formula & theory & remark & energy per cation relative to the crystalline oxide [eV] \\
\hline
a-SiO$_{2}$/largely crystalline HfO$_{2}$ with a dipole layer of P oxide dosed at 10.9×10¹⁴ cations cm⁻² & r2SCAN & a learned potential made the glass; this method failed its lab check & -0.472 \\
amorphous SiO2/largely crystalline HfO2 with an oxide layer of 50% Mo and 50% P & r2SCAN & a learned potential made the glass & -0.453 \\
a-SiO$_{2}$/largely crystalline HfO$_{2}$ with a dipole layer of W oxide dosed at 10.9×10¹⁴ cations cm⁻² & r2SCAN & a learned potential made the glass; this method failed its lab check & 0.324 \\